1. Sn₂ZnO₃ (Cmm2, orthorhombic): PBE+D3(BJ)+U conduction-band effective mass 0.49 m0
2. GeC₃O₈ (C2, monoclinic), uniaxial [100] strain of +2%: mBJ conduction-band effective mass 1.05 m0
3. PbSi₉ (I4̄, tetragonal): DFT-PBE conduction-band effective mass 0.27 m0
4. GaAl3PAs3 (Cm), -0.8% uniaxial strain along [010]: WC (remark: doubtful) conduction-band effective mass 0.33 m0
5. Ga₆NP₅ (C222, orthorhombic): DFT-PBE conduction-band effective mass 0.10 m0
6. ordered Mo₀.₅W₀.₅SSe (P6̄m2, hexagonal), under biaxial strain of +0.75% in the (0001) plane: GFN1-xTB (tight binding) conduction-band effective mass 0.57 m0
7. Y₂Al₃BN₆ (Cm, monoclinic): DFT-PBE conduction-band effective mass 0.47 m0
8. ordered Ge₀.₅Si₀.₅O₂ (C2, monoclinic), under biaxial strain of +1.6% in the (001) plane: DFT-PBEsol conduction-band effective mass 0.58 m0
9. SrPbSn2O6 (Amm2), +1.5% uniaxial strain along [010]: DFT-PBE conduction-band effective mass 0.52 m0
10. beta-MgCl₂: DFT (r2SCAN) conduction-band effective mass 0.38 m0
11. CaAl2HfO6 (R32): DFT (LDA) conduction-band effective mass 0.69 m0
12. Pb₆S₅Se (C2/m, monoclinic), +3% (001) biaxial strain, out-of-plane dimension fixed: DFT-PBEsol (remark: doubtful: the gap is so narrow that the bands may be inverted) conduction-band effective mass 0.14 m0
13. Sn3GeSi2N8 (C2), +1.6% uniaxial strain along [010]: DFT-PBE conduction-band effective mass 0.19 m0
14. Cd₃F₂Br₄ (I4/mmm, tetragonal): DFT-PBEsol conduction-band effective mass 0.26 m0
15. Ga2SeS (P63mc): PBEsol+D3 conduction-band effective mass 0.44 m0
16. Li2IBr (P4/mmm): DFT (r2SCAN) conduction-band effective mass 0.36 m0
17. In2GeSiO7 (Cm), +2% biaxial strain in the (010) plane: DFT (r2SCAN) conduction-band effective mass 0.31 m0
18. Lu4O3S3 (Cm): DFT-PBE (remark: doubtful) conduction-band effective mass 1.17 m0
19. Ruddlesden–Popper Na₂La₂Ti₃O₁₀, +4.5% (001) biaxial strain, out-of-plane dimension fixed: DFT-PBEsol conduction-band effective mass 0.66 m0
20. Sn₂SO₅ (C2/m, monoclinic): DFT-PBEsol conduction-band effective mass 0.58 m0
21. ordered PbZnS₁.₅Se₀.₅ (P3m1, trigonal): DFT-PBEsol conduction-band effective mass 0.41 m0
22. Cd₂ZnS₂Se (P3m1, trigonal): DFT-PBEsol conduction-band effective mass 0.10 m0
23. Al2PAs (R3m): DFT (r2SCAN) conduction-band effective mass 0.32 m0
24. ordered Hf₀.₂₅Ti₀.₅Zr₀.₂₅O₂ (Pmm2, orthorhombic), sheared by +5.4% between the [010] and [001] axes: DFT-PBEsol conduction-band effective mass 0.74 m0